Calculated properties

Compound & Space group & Case & Functional & Remark & Result \\
\hline
tetragonal LiAgAl$_{2}$Te$_{4}$ & I$\bar{4}$ & - & HSEsol & - & bulk modulus K 40 GPa \\
hexagonal NiSb & - & - & MS2 & - & density of states within about 0.2 eV of the Fermi energy 0.419 states/eV per atom; average electron speed at the Fermi level 7.541 10⁵ m/s \\
VS2 & R-3m & - & r2SCAN+rVV10 & - & net magnetization 0.32 μB per atom \\
cubic MgSc$_{2}$Al & Fm$\bar{3}$m & - & DFT-r2SCAN & without LO-TO splitting & highest Γ-point phonon frequency 288 cm⁻¹ \\
rhombohedral AgAl$_{4}$ & R$\bar{3}$m & +2% axial strain along [11$\bar{2}$0] at fixed cross-section & DFT-PBEsol & - & density of states within about 0.2 eV of the Fermi energy 0.330 states/eV per atom; E(ε) − E(0) 3.129 meV/atom; tension-positive uniaxial stress 2.912 GPa \\
rhombohedral H$_{3}$SBr & R3m & uniaxially strained by -1.5% along [1$\bar{1}$00] & rVV10 & - & wavenumber of the lowest-lying optical phonon at the Brillouin zone centre (negative if imaginary) 121.3 cm⁻¹ \\
monoclinic Li$_{2}$RbPSe$_{3}$S & Cm & - & DFT-r2SCAN & - & mean S NN distance 2.050 angstrom; mean Se NN distance 2.215 angstrom \\
tetragonal BaCu$_{2}$InSn & I$\bar{4}$m2 & - & DFT-r2SCAN & - & density of states within about 0.2 eV of the Fermi energy 0.504 states/eV per atom; orientationally averaged unscreened plasma frequency 5.101 eV; in-plane Drude plasma frequency 5.676 eV; ħω_p,c 3.693 eV; directionally averaged resistivity–mean free path product 13.48 10⁻¹⁶ Ω m²; ab-plane ρ × λ 10.92 10⁻¹⁶ Ω m² \\
rhombohedral ordered In$_{0.6}$Al$_{0.4}$P$_{0.8}$As$_{0.2}$ & R3m & - & PET-MAD-S 1.6 (machine-learned potential) & - & wavenumber of the lowest-lying optical phonon at the Brillouin zone centre (negative if imaginary) 42.02 cm⁻¹; average κ$_{L}$ at 300 K 28.28 W/(m·K); lattice contribution to the thermal conductivity normal to the c axis at 300 K 34.30 W/(m·K); κ$_{L}$ along the c axis at 300 K 16.26 W/(m·K); isotropic average of the lattice thermal conductivity tensor at 300 K in the absence of isotopic disorder 28.37 W/(m·K) \\
tetragonal Cr$_{2}$In & I4/mmm & - & DFT-PBEsol & without LO-TO splitting & highest Γ-point phonon frequency 353 cm⁻¹ \\
tetragonal SrMnCoP$_{2}$ & I$\bar{4}$m2 & - & DFT-PBEsol & - & enthalpy of formation -0.92 eV per atom \\
orthorhombic BaMgS$_{2}$ & Pmmn & - & DFT-r2SCAN & - & calculated band gap 2.70 eV \\